DFT results

Q: What does HSE give for RuMoNbZr (No. 216)?
A: The E_f is -0.37 eV per atom.